Computed values

optB88-vdW gives Nb substituting for W (site 2 of 4) in W4SeTe7 in P3m1 (1 in 12) (remark: doubtful: it includes the strain energy of another functional's geometry) a ΔE_sub of -1.2 eV.
GGA-PBE gives a substitutional Ti dopant in ferrite (Fe) (1 in 32) (remark: doubtful) a ΔE_sub of -0.8 eV.
rev-vdW-DF2 gives a neutral Sn vacancy in SnPbO2 in P4/nmm (32-atom cell) an average nearest-neighbor outward relaxation at the defect site of 0.285 angstrom and a greatest distance moved by any host atom of 0.286 angstrom.
PW91 gives the (100) facet of Ta₂NbC₃ in C2/m (20.0 Å film) (remark: doubtful: it includes the strain energy of another functional's geometry) a surface energy σ of 1.6 J m⁻².
optB88-vdW predicts that a (001) film of NiSi (about 11 Å thick) has a mean density of states in a window of roughly ±0.2 eV centred on E_F of 0.391 states/eV per atom.
TPSS gives GeSb₂Se₂Te₂ in R3m (remark: doubtful: it includes the strain energy of another functional's geometry) a formation enthalpy of -0.2 eV per atom.
In the lab, Sb2Se3 (Pnma) shows an electron affinity of 4.15 eV. PBE+D3 gives a two-dimensional (2D) nanosheet of Sb₂Se₃ in Pnma (2 layers) a CBM depth below vacuum of 4.4 eV.
PBE+D3(BJ) gives a two-dimensional (2D) nanosheet of 2H-NbS₂ (2 layers) a mean density of states in a window of roughly ±0.2 eV centred on E_F of 0.851 states/eV per atom.